{"formula": "SrPt2CuGa", "sg": "I-4m2, tetragonal", "case": "Cd_{Cu} defect, sublattice concentration 1/5", "xc": "DFT (r2SCAN)", "density of states within about 0.4 eV of the Fermi energy [states/eV per atom]": 0.402}
{"formula": "Ac2O3", "sg": "P-3m1, trigonal", "case": "neutral O_{i} defect, Ac-rich limit, 30-atom supercell", "xc": "r²SCAN+D3(BJ)", "remark": "doubtful: it includes the strain energy of another functional's geometry", "formation energy E_f [eV]": 6.21}